Simulation summary

crystal & symmetry & case & functional & remark & result & measured \\
\hline
half-Heusler LiMgSb & F-43m & - & HSE & - & theoretical E_gap 1.67 eV & - \\
FeSi-type RuSi & #198 & Na interstitial defect (Naᵢ) & the study of a defect (r2SCAN, against HSE06's band edges) & - & defect formation energy at mid-gap under the most favorable growth conditions 6.98 eV; interstitial formation energy at mid-gap (elemental reference) 6.98 eV & - \\
perovskite UBaO₃ & #62 & - & r²SCAN & - & density ρ 8.15 g/cm3; decomposition energy ΔEd (compound minus competing phases) -31 meV/atom; cohesive energy 6.62 eV/atom & UBaO3 (cubic perovskite, Pm-3m): density = 8.25 g/cm³ \\
Co2MnGe & Fm-3m & (110) surface & r²SCAN & - & O adsorption energy (r2SCAN) -0.84 eV & - \\
trigonal GeSiO₄ & #152 & - & r²SCAN & - & density ρ 3.50 g/cm3; decomposition energy ΔEd (compound minus competing phases) 49 meV/atom; cohesive energy 5.66 eV/atom & - \\
cubic BeZn₃Se₄ & #215 & - & r²SCAN & no self-trapped carrier was found & hole self-trapping energy 0.00 eV & - \\
CaIn2Se4 & Fddd & - & the study of doping limits (r2SCAN+rVV10, against HSE06's band edges) & - & Fermi-level limit for hole doping, measured upward from the top of the valence band 0.25 eV; n-type pinning energy below the CBM 0.44 eV & - \\
rhombohedral Bi₂CaSe₄ & #166 & - & HSE & - & theoretical Eg^dir 1.31 eV & - \\
rhombohedral Ni₉NdCe₂ & #166 & - & r²SCAN & - & density ρ 9.22 g/cm3; decomposition energy ΔEd (compound minus competing phases) 1 meV/atom; D(EF) 0.90 per eV per atom & - \\
In2SnO5 & Pnma & Si on In's site & a hydrogen-like model (on r2SCAN's band mass) & a hydrogen-like estimate & HSE06 donor ionization energy 0.01 eV; HSE06 energy separation between the deepest defect level and the nearest band edge 0.01 eV & - \\
monoclinic Zn₁₆Si₁₆As₁₆P₁₅N & #5 & - & r2SCANh & - & average volume per atom 19.7 Å³/atom & - \\
PtB26N27 & P1 & - & r2SCAN+rVV10 & - & net spin moment 0.00 μB per atom & - \\
rhombohedral NaAsS₂ & #148 & - & r2SCAN+rVV10 & - & elongation of the Wulff shape 1; equilibrium crystal shape (ECS) flatness 1.391; weighted surface energy γ̄ (Wulff shape) 0.28 J m-2; E_form (5 nm NP) -0.635 eV/atom; Wulff crystal sphericity 0.89 & - \\
rhombohedral Ba₄O₃ & #166 & (011̄8) facet & r2SCAN+rVV10 & - & work function Φ 2.59 eV & - \\
orthorhombic NiSeO₄ & #63 & (112) facet & r2SCAN+U & - & ionisation energy 8.04 eV & - \\
monoclinic Sn₃Ag₇ & #11 & - & r2SCAN+rVV10 & - & density ρ 9.71 g/cm3; decomposition energy ΔEd (compound minus competing phases) 32 meV/atom; cohesive energy 3.23 eV/atom; D(EF) 0.22 per eV per atom & - \\